First-principles data

r2SCAN run on Mo2RhAl (No. 123) finished: density of states within about 0.4 eV of the Fermi level = 0.653 states/eV per atom
optPBE-vdW run on Ti6CSb2 (No. 189) finished: density of states within about 0.4 eV of the Fermi level = 0.912 states/eV per atom
LDA run on PtCuAl6 (No. 47), neutral Va_Cu, 32 atoms per supercell finished: density of states within about 0.4 eV of the Fermi level = 0.390 states/eV per atom
LDA run on In2GaSb3 (No. 12), Zn_Ga, on 1 of 4 sublattice sites finished: density of states within about 0.4 eV of the Fermi level = 0.395 states/eV per atom
GFN1-xTB (tight binding) run on SnGe11 (No. 146) finished: density of states within about 0.4 eV of the Fermi level = 0.095 states/eV per atom
HSE06 run on Au13Cu3 (No. 38) finished: density of states within about 0.4 eV of the Fermi level = 0.240 states/eV per atom
PBEsol run on Y6As2Sb3Bi (No. 2), Sn_Sb (site 2 of 2), on 1 of 12 sublattice sites finished: density of states within about 0.4 eV of the Fermi level = 0.218 states/eV per atom
r2SCAN run on Y5Co2Si (Fmmm), Zn substituting for Co (site 1 of 2), 1 in 8 finished: density of states within about 0.4 eV of the Fermi level = 0.920 states/eV per atom